Simulation summary

r²SCAN+rVV10 predicts that the MoO2(100) (P42/mnm)/BAs(110) (F-43m) interface (remark: this method failed a lab check: work of separation) has a work of separation W_sep of 1.35 J/m^2.

r²SCAN+rVV10 predicts that the FeB(001) (Pnma)/BaWO4(001) (I41/a) interface (remark: this method failed a lab check: work of separation) has a work of separation W_sep of 0.998 J/m^2.

r²SCAN+rVV10 gives P6/mmm LaCu2(0001) on Fm-3m CeO2(111) (remark: this method failed a lab check: work of separation) a work of separation W_sep of 1.97 J/m^2.

r²SCAN+rVV10 gives the SrS(100) (Fm-3m)/AuBr(001) (P42/ncm) interface a work of separation W_sep of 0.262 J/m^2, a d_min (film–substrate) of 3.52 Å and a dipole potential step across the interface of -0.0901 eV.

r²SCAN+rVV10 predicts that the SrMg2Sb2(0001) (P-3m1)/LiZnP(110) (F-43m) interface has a work of separation W_sep of 0.846 J/m^2, a d_min (film–substrate) of 2.52 Å and a dipole potential step across the interface of -0.250 eV.

r²SCAN+rVV10 gives Pnma Sn2S3(001) on Pnma GaO2H(100) a work of separation W_sep of 0.235 J/m^2, a d_min (film–substrate) of 2.32 Å and a dipole potential step across the interface of -0.187 eV.

r²SCAN+rVV10 gives the LuS(100) (Fm-3m)/Cu(100) (Fm-3m) interface a work of separation W_sep of 1.87 J/m^2, a d_min (film–substrate) of 2.58 Å and a contact potential Vc of -2.15 eV.

r²SCAN+rVV10 predicts that the YI3(0001) (R-3)/HfSe2(0001) (P-3m1) interface has a work of separation W_sep of 0.196 J/m^2, a d_min (film–substrate) of 3.68 Å and a dipole potential step across the interface of -0.0778 eV.

r²SCAN+rVV10 predicts that the ZnWO4(010) (P2/c)/ZrGeO4(001) (I41/a) interface has a work of separation W_sep of 1.77 J/m^2, a d_min (film–substrate) of 2.10 Å and a dipole potential step across the interface of -0.417 eV.

r²SCAN+rVV10 gives the BeS(110) (F-43m)/Si3N4(10-10) (P63/m) interface a work of separation W_sep of 1.18 J/m^2, a d_min (film–substrate) of 1.60 Å and a dipole potential step across the interface of 0.00239 eV.

r²SCAN+rVV10 predicts that the CdTe(110) (F-43m)/ZrO2(110) (Fm-3m) interface has a work of separation W_sep of 0.654 J/m^2, a d_min (film–substrate) of 2.10 Å and a dipole potential step across the interface of 1.41 eV.

r²SCAN+rVV10 predicts that the Cu3Ge(001) (Pmmn)/Zr(10-10) (P63/mmc) interface has a work of separation W_sep of 3.33 J/m^2, a d_min (film–substrate) of 2.67 Å and a contact potential Vc of 0.858 eV.

r²SCAN+rVV10 predicts that Pnma Na2S5(110) on F-43m InP(110) has a work of separation W_sep of 0.611 J/m^2, a d_min (film–substrate) of 2.14 Å and a dipole potential step across the interface of -0.937 eV.

r²SCAN+rVV10 gives the LiNbO2(0001) (P63/mmc)/SrS(100) (Fm-3m) interface a work of separation W_sep of 0.881 J/m^2, a d_min (film–substrate) of 2.27 Å and a dipole potential step across the interface of -1.03 eV.

r²SCAN+rVV10 predicts that the Na(111) (Im-3m)/YCu5(0001) (P6/mmm) interface has a work of separation W_sep of 1.33 J/m^2, a d_min (film–substrate) of 2.72 Å and a contact potential Vc of -1.98 eV.

r²SCAN+rVV10 predicts that the Ni2Si(001) (Pnma)/TiGe2(111) (Fddd) interface, coincidence cell 2 has a work of separation W_sep of 2.74 J/m^2, a d_min (film–substrate) of 2.29 Å and a contact potential Vc of 0.163 eV.